DFT results

1. Hf2CO in P4/nmm: PBEsol bulk modulus K 227 GPa
2. MgCdZn4S6 in Pmm2, orthorhombic: PBEsol bulk modulus K 72 GPa
3. LaPdTe in P-6m2, hexagonal: PBEsol bulk modulus K 89 GPa
4. Sr5LaMg2Ag4 in I4/mmm, tetragonal: SevenNet-l3i5 (machine-learned potential) bulk modulus K 28 GPa
5. Na2BaSrSb2 in P-4m2: PET-OMAD-S (machine-learned potential) bulk modulus K 24 GPa
6. GaB3As3Sb in P3m1, trigonal: optB88-vdW bulk modulus K 91 GPa
7. Hf4GaPb in I422, tetragonal: PBEsol bulk modulus K 122 GPa
8. TiNi4Ga in F-43m, cubic: PBEsol bulk modulus K 199 GPa